- cubic ordered ZnTe0.75Se0.25 in P-43m: HSE06 complexity factor of the holes in HSE06 1.9, hole mass in HSE06, in the lightest direction 0.49 mₑ, hole mass in HSE06, in the heaviest direction 0.49 mₑ, least vertical distance from the holes' band to the next, near its edge, in HSE06 0.00 eV, assured complexity factor of the holes in HSE06 1.9, assured density-of-states mass of the holes in HSE06 0.77 mₑ
- In2SiTe6 in C2/c: HSE06 complexity factor of the holes in HSE06 2.7, hole mass in HSE06, in the lightest direction 0.96 mₑ, hole mass in HSE06, in the heaviest direction 3.27 mₑ, least vertical distance from the holes' band to the next, near its edge, in HSE06 0.08 eV, assured complexity factor of the holes in HSE06 2.6, assured density-of-states mass of the holes in HSE06 2.43 mₑ
- AgCd2InSe4 in I-42m: HSE06 complexity factor of the holes in HSE06 0.9, hole mass in HSE06, in the lightest direction 0.56 mₑ, hole mass in HSE06, in the heaviest direction 0.82 mₑ, least vertical distance from the holes' band to the next, near its edge, in HSE06 0.01 eV, assured complexity factor of the holes in HSE06 0.9, assured density-of-states mass of the holes in HSE06 0.68 mₑ
- Hg2Cd3SeS4 in I-4m2: HSE06 complexity factor of the holes in HSE06 1.2, hole mass in HSE06, in the lightest direction 0.75 mₑ, hole mass in HSE06, in the heaviest direction 6.91 mₑ, least vertical distance from the holes' band to the next, near its edge, in HSE06 0.07 eV, assured complexity factor of the holes in HSE06 1.2, assured density-of-states mass of the holes in HSE06 1.18 mₑ
- rhombohedral Al4CdSSb4 in R3m: HSE06 complexity factor of the holes in HSE06 1.7, hole mass in HSE06, in the lightest direction 0.20 mₑ, hole mass in HSE06, in the heaviest direction 9.42 mₑ, least vertical distance from the holes' band to the next, near its edge, in HSE06 0.21 eV, assured complexity factor of the holes in HSE06 1.7, assured density-of-states mass of the holes in HSE06 0.43 mₑ
- cubic ordered In0.75Al0.25P in P-43m: HSE06 complexity factor of the holes in HSE06 2.6, hole mass in HSE06, in the lightest direction 0.68 mₑ, hole mass in HSE06, in the heaviest direction 0.68 mₑ, least vertical distance from the holes' band to the next, near its edge, in HSE06 0.00 eV, assured complexity factor of the holes in HSE06 2.6, assured density-of-states mass of the holes in HSE06 1.28 mₑ
- monoclinic AsBeGeP in Cc: HSE06 complexity factor of the holes in HSE06 1.2, hole mass in HSE06, in the lightest direction 0.18 mₑ, hole mass in HSE06, in the heaviest direction 0.87 mₑ, least vertical distance from the holes' band to the next, near its edge, in HSE06 0.04 eV, assured complexity factor of the holes in HSE06 1.2, assured density-of-states mass of the holes in HSE06 0.39 mₑ
- LaNdSe3 in Pnma: HSE06 (remark: without spin-orbit coupling) complexity factor of the holes in HSE06 4.6, hole mass in HSE06, in the lightest direction 0.54 mₑ, hole mass in HSE06, in the heaviest direction 0.93 mₑ, least vertical distance from the holes' band to the next, near its edge, in HSE06 0.00 eV, assured complexity factor of the holes in HSE06 2.1, assured density-of-states mass of the holes in HSE06 0.94 mₑ
- tetragonal AsCuGa2Te2 in I-4m2: HSE06 complexity factor of the holes in HSE06 0.7, hole mass in HSE06, in the lightest direction 0.32 mₑ, hole mass in HSE06, in the heaviest direction 0.49 mₑ, least vertical distance from the holes' band to the next, near its edge, in HSE06 0.10 eV, assured complexity factor of the holes in HSE06 0.7, assured density-of-states mass of the holes in HSE06 0.29 mₑ
- tetragonal Ga2SnTe in I-42d: HSE06 complexity factor of the holes in HSE06 1.8, hole mass in HSE06, in the lightest direction 0.36 mₑ, hole mass in HSE06, in the heaviest direction 0.36 mₑ, least vertical distance from the holes' band to the next, near its edge, in HSE06 0.00 eV, assured complexity factor of the holes in HSE06 1.8, assured density-of-states mass of the holes in HSE06 0.53 mₑ
- TlGaTe2 in I4/mcm: HSE06 complexity factor of the holes in HSE06 2.8, hole mass in HSE06, in the lightest direction 0.32 mₑ, hole mass in HSE06, in the heaviest direction 3.78 mₑ, least vertical distance from the holes' band to the next, near its edge, in HSE06 0.55 eV, assured complexity factor of the holes in HSE06 2.8, assured density-of-states mass of the holes in HSE06 0.92 mₑ
- tetragonal thallium indium ditelluride in I4/mcm: HSE06 complexity factor of the holes in HSE06 1.4, hole mass in HSE06, in the lightest direction 0.29 mₑ, hole mass in HSE06, in the heaviest direction 1.51 mₑ, least vertical distance from the holes' band to the next, near its edge, in HSE06 0.62 eV, assured complexity factor of the holes in HSE06 1.4, assured density-of-states mass of the holes in HSE06 0.50 mₑ